formula; space group; system; functional; result
cassiterite (SnO2); -; Ti(Sn) defect; r2SCAN with HSE06 band edges; "charge-state transition level (1+/0) referenced to the VBM 0.35 eV; charge-state transition level (1+/0) under the CBM 2.49 eV"
BaPd3Sn2(11-21) slab; No. 183; top layer Pd, then Ba; r²SCAN; workfunction 3.3 eV